Computed values

Within r2SCAN meta-GGA, TiIn (No. 123) is found to have a density of 7.118 g/cm³, a mean distance to the nearest neighbour of 2.989 Å, a lattice constant a of 2.989 Å, a lattice constant c of 4.247 Å and a mean distance from the In site to its 12 nearest neighbours of 2.994 Å.
As$_4$Se$_4$I$_3$Br (No. 8) was studied in r2SCAN+D3(BJ), where its density equals 5.030 g/cm³, its mean distance to the nearest neighbour equals 2.630 Å, its lattice constant a equals 13.44 Å, its lattice constant b equals 7.753 Å, its lattice constant c equals 9.380 Å and its β of the conventional cell equals 133.4 °.
C$_7$Si (No. 160) was studied in r2SCAN meta-GGA, where its density equals 3.421 g/cm³, its mean distance to the nearest neighbour equals 1.568 Å, its lattice constant a equals 2.671 Å, its lattice constant c equals 26.45 Å and its mean distance from the C site to its 4 nearest neighbours equals 1.626 Å.
Within r2SCAN meta-GGA, Mn2Rh2BiSb (P-4m2) is found to have a density of 9.104 g/cm³, a mean distance to the nearest neighbour of 2.662 Å, a mean distance from Sb to its 4 nearest neighbours of 2.633 Å and a mean distance from Bi to its 4 nearest neighbours of 2.718 Å.
Within r2SCAN meta-GGA, Cs$_2$Y$_2$MgZnSe$_6$ (No. 38) is found to have a density of 4.464 g/cm³, a mean distance to the nearest neighbour of 2.754 Å, a lattice constant a of 11.09 Å, a lattice constant b of 4.205 Å, a lattice constant c of 16.07 Å and a mean distance from Zn to its 4 nearest neighbours of 2.501 Å.
Zr$_4$Si$_2$CN (No. 164) was studied in GGA-PBEsol, where its density equals 6.008 g/cm³, its mean distance to the nearest neighbour equals 2.406 Å, its lattice constant a equals 3.253 Å, its lattice constant c equals 13.48 Å and its mean distance from the Zr site to its 3 nearest neighbours equals 2.270 Å.
Experimentally, Ti2Cd (I4/mmm) has a = 2.865, c = 13.42 Å (MoSi2 type). Ti2Cd (I4/mmm) was studied in r2SCAN meta-GGA, where its density equals 6.344 g/cm³, its mean distance to the nearest neighbour equals 2.821 Å, its lattice constant a equals 2.840 Å, its lattice constant c equals 13.51 Å and its mean distance from the Cd site to its 8 nearest neighbours equals 2.982 Å.
Within r2SCAN meta-GGA, RuAl$_5$ (No. 47) is found to have a density of 4.395 g/cm³, a mean distance to the nearest neighbour of 2.617 Å, a lattice constant a of 2.981 Å, a lattice constant b of 3.684 Å, a lattice constant c of 8.119 Å and a mean distance from the Ru site to its 12 nearest neighbours of 2.724 Å.
CaGeAs$_2$O$_8$ (No. 12) was studied in r2SCAN meta-GGA, where its density equals 4.358 g/cm³, its lattice constant a equals 7.885 Å, its lattice constant b equals 5.367 Å, its lattice constant c equals 7.038 Å, its β of the conventional cell equals 92.28 ° and its mean distance from the Ca site to its 10 nearest neighbours equals 2.731 Å.
As measured, unstrained ZnO (zincite, P63mc) has a density of 5.67 g/cm³. Within HSE06 hybrid DFT, zinc-blende ZnO (-0.8% uniaxial strain along [110]) is found to have a density of 5.677 g/cm³, a mean distance to the nearest neighbour of 1.977 Å, a shortest distance from O to its first shell of neighbours of 1.977 Å, a longest distance from O to its first shell of neighbours of 1.978 Å and a mean transverse strain of 0.280 %.
Measurements on TiAl (P4/mmm) find a density of 3.9 g/cm³. TiAl (No. 227) was studied in r2SCAN meta-GGA, where its density equals 3.801 g/cm³, its mean distance to the nearest neighbour equals 2.769 Å, its lattice constant a equals 6.395 Å and its mean distance from the Ti site to its 8 nearest neighbours equals 2.769 Å.
AgAu2In (P4/mmm) was studied in r2SCAN meta-GGA, where its density equals 13.88 g/cm³, its mean distance to the nearest neighbour equals 2.910 Å, its mean distance from Ag to its 12 nearest neighbours equals 2.977 Å and its mean distance from Au to its 12 nearest neighbours equals 2.977 Å.